DFT results

- Al3Pt2 (P-3m1), freestanding 1.48-nm-thick (01-12)-oriented thin film, 21 atomic layers thick, [01-1-1] transport direction, T = 300 K: PBEsol + non-self-consistent spin-orbit coupling on rescaled r2SCAN geometries (remark: not checked against measurements) ballistic electrical conductance per unit width with a rigid -0.2 eV shift of the Fermi level 4.76 G₀/nm, ballistic electrical conductance per unit width with a rigid -0.1 eV shift of the Fermi level 4.61 G₀/nm, ballistic electrical conductance per unit width with a rigid +0.1 eV shift of the Fermi level 4.20 G₀/nm, ballistic electrical conductance per unit width with a rigid +0.2 eV shift of the Fermi level 4.08 G₀/nm
- OsAl (Pm-3m), free-standing 1.06 nm thick (110) film, 5 atomic layers, 300 K, current along [001]: PBEsol on rescaled r2SCAN geometries (remark: not checked against measurements) width-normalized ballistic conductance 15.4 G₀/nm, ballistic conductance normalised to cross-sectional area 1.13 ×10¹⁵ S/m², (G_bal/A)/(G_bal/A)_bulk 0.890, σ/σ_bulk (same constant τ) 0.662
- nickel (Fm-3m), freestanding 1.84-nm-thick (110)-oriented thin film, 15 atomic layers thick, [1-10] transport direction, T = 300 K: r2SCAN on rescaled PBEsol geometries (remark: not checked against measurements) ballistic electrical conductance per unit width with a rigid -0.2 eV shift of the Fermi level 33.7 G₀/nm, ballistic electrical conductance per unit width with a rigid -0.1 eV shift of the Fermi level 34.8 G₀/nm, ballistic electrical conductance per unit width with a rigid +0.1 eV shift of the Fermi level 36.9 G₀/nm, ballistic electrical conductance per unit width with a rigid +0.2 eV shift of the Fermi level 37.3 G₀/nm
- TaN (Fm-3m), free-standing 0.44 nm thick (100) film, 2 atomic layers, 300 K, current along [011]: PBEsol + non-self-consistent spin-orbit coupling on rescaled r2SCAN geometries (remark: not checked against measurements) width-normalized ballistic conductance 10.1 G₀/nm, ballistic conductance normalised to cross-sectional area 1.79 ×10¹⁵ S/m², (G_bal/A)/(G_bal/A)_bulk 1.14, σ/σ_bulk (same constant τ) 0.870